First-principles data

- amorphous Si3N4 with 4.3 NH2 and 4.3 NH per nm², HfCl4 adsorbed on a full inhibitor layer of CF3COOH (bound by CF3COOH + NH2* → C2O2F3* + NH3; 3.4 per nm²), 1.16 nm² cell: transition-state theory on r2SCAN+rVV10 (remark: not checked against measurements; one patch of a glass that a learned potential made; the slab has a lower form; with estimated vibrations) Arrhenius activation energy of molecular desorption (250 °C) 1.09 eV, log10 of the prefactor of molecular desorption in s⁻¹ (250 °C) 18.8, log10 of the rate constant of molecular desorption in s⁻¹ (150 °C) 5.8, log10 of the rate constant of molecular desorption in s⁻¹ (250 °C) 8.3, log10 of the rate constant of molecular desorption in s⁻¹ (350 °C) 10.0
- bare W(110) surface, MoCl5 adsorbed on a full inhibitor layer of 1,3-dimethylimidazol-2-ylidene (bound by IMe → C5H7N2* + ½ H2; 3.4 per nm²), less one molecule per cell,, surface cell area 1.48 nm²: transition-state theory on optB88-vdW//r2SCAN+rVV10 (remark: not checked against measurements; with estimated vibrations) Arrhenius activation energy of molecular desorption (400 °C) 3.91 eV, log10 of the rate constant of molecular desorption in s⁻¹ (250 °C) -19.0, log10 of the rate constant of molecular desorption in s⁻¹ (400 °C) -10.6, log10 of the rate constant of molecular desorption in s⁻¹ (550 °C) -5.2
- bare C54-phase TiSi2(001), HfCl4 adsorbed on a full inhibitor layer of butylphosphonic acid (bound by BuPO3H2 → PC4H10O3* + H*; 3.8 per nm²), less one molecule per cell,, surface cell area 1.57 nm²: transition-state theory on optB88-vdW//r2SCAN+rVV10 (remark: not checked against measurements; the slab has a lower form; with estimated vibrations) Arrhenius activation energy of molecular desorption (250 °C) 1.85 eV, log10 of the rate constant of molecular desorption in s⁻¹ (150 °C) -4.4, log10 of the rate constant of molecular desorption in s⁻¹ (250 °C) -0.2, log10 of the rate constant of molecular desorption in s⁻¹ (350 °C) 2.7
- bare Cu(111), HfI4 adsorbed on a full inhibitor layer of acetic acid (bound by AcOH → C2H3O2* + ½ H2; 6.7 per nm²), less one molecule per cell,, 1.48 nm² cell: transition-state theory on r2SCAN+rVV10 (remark: not checked against measurements; with estimated vibrations) Arrhenius activation energy of molecular desorption (250 °C) 0.62 eV, log10 of the prefactor of molecular desorption in s⁻¹ (250 °C) 17.8, log10 of the rate constant of molecular desorption in s⁻¹ (150 °C) 10.4, log10 of the rate constant of molecular desorption in s⁻¹ (250 °C) 11.9, log10 of the rate constant of molecular desorption in s⁻¹ (350 °C) 12.8
- amorphous SiO2 with 4.1×10¹⁴ OH/cm², HfCl4 adsorbed on a full inhibitor layer of HCOOH (bound by HCOOH + OH* → CHO2* + H2O; 4.1 per nm²), surface cell area 1.45 nm²: transition-state theory on rev-vdW-DF2//r2SCAN+rVV10 (remark: not checked against measurements; one patch of a glass that a learned potential made; the slab has a lower form; with estimated vibrations) Arrhenius activation energy of molecular desorption (250 °C) 1.02 eV, log10 of the rate constant of molecular desorption in s⁻¹ (150 °C) 5.9, log10 of the rate constant of molecular desorption in s⁻¹ (250 °C) 8.2, log10 of the rate constant of molecular desorption in s⁻¹ (350 °C) 9.7
- amorphous Al2O3 with 7.2×10¹⁴ OH/cm², tetrakis(dimethylamido)zirconium adsorbed, surface cell area 1.11 nm²: transition-state theory on ωB97M-V//r2SCAN+rVV10 (remark: not checked against measurements; crowded by its periodic images; includes a surface proton's move; one patch of a glass that a learned potential made; the slab has a lower form) Arrhenius activation energy of molecular desorption (250 °C) 2.23 eV, log10 of the rate constant of molecular desorption in s⁻¹ (150 °C) -2.7, log10 of the rate constant of molecular desorption in s⁻¹ (250 °C) 2.4, log10 of the rate constant of molecular desorption in s⁻¹ (350 °C) 5.8, log10 of the rate constant of molecular desorption in s⁻¹ (450 °C) 8.3
- bare Ru(0001) surface, tetrakis(dimethylamido)hafnium adsorbed on a full inhibitor layer of benzotriazole (bound by benzotriazole → C6H5N3*; 1.9 per nm²), less one molecule per cell,, surface cell area 1.57 nm²: transition-state theory on rev-vdW-DF2//r2SCAN+rVV10 (remark: not checked against measurements; with estimated vibrations) Arrhenius activation energy of molecular desorption (250 °C) 2.05 eV, log10 of the rate constant of molecular desorption in s⁻¹ (150 °C) -0.8, log10 of the rate constant of molecular desorption in s⁻¹ (250 °C) 3.9, log10 of the rate constant of molecular desorption in s⁻¹ (350 °C) 7.0
- amorphous HfO2 with 6.7×10¹⁴ OH/cm², ethanol adsorbed, surface cell area 1.19 nm²: transition-state theory on ωB97M-V//r2SCAN+rVV10 (remark: not checked against measurements; one patch of a glass that a learned potential made) Arrhenius activation energy of molecular desorption (250 °C) 1.10 eV, log10 of the rate constant of molecular desorption in s⁻¹ (150 °C) 4.4, log10 of the rate constant of molecular desorption in s⁻¹ (250 °C) 6.9, log10 of the rate constant of molecular desorption in s⁻¹ (350 °C) 8.6, log10 of the rate constant of molecular desorption in s⁻¹ (450 °C) 9.8
- bare Mo(110) surface, MoOCl4 adsorbed on a full inhibitor layer of trimethoxy(propyl)silane (bound by Si(nPr)(OMe)3 → SiC5H13O2* + CH2O* + ½ H2; 2.0 per nm²), less one molecule per cell,, surface cell area 1.54 nm²: transition-state theory on optB88-vdW//r2SCAN+rVV10 (remark: not checked against measurements; its electronic state is in doubt; with estimated vibrations) Arrhenius activation energy of molecular desorption (400 °C) 6.07 eV, log10 of the rate constant of molecular desorption in s⁻¹ (250 °C) -41.0, log10 of the rate constant of molecular desorption in s⁻¹ (400 °C) -27.9, log10 of the rate constant of molecular desorption in s⁻¹ (550 °C) -19.6
- bare TiN(100), WCl5 adsorbed on a full inhibitor layer of acetylacetone (enol) (bound by Hacac → C5H7O2* + ½ H2; 3.4 per nm²), less one molecule per cell,, 1.78 nm² cell: transition-state theory on r2SCAN+rVV10 (remark: not checked against measurements; with estimated vibrations) Arrhenius activation energy of molecular desorption (400 °C) 2.70 eV, log10 of the prefactor of molecular desorption in s⁻¹ (400 °C) 19.6, log10 of the rate constant of molecular desorption in s⁻¹ (250 °C) -6.4, log10 of the rate constant of molecular desorption in s⁻¹ (400 °C) -0.6, log10 of the rate constant of molecular desorption in s⁻¹ (550 °C) 3.1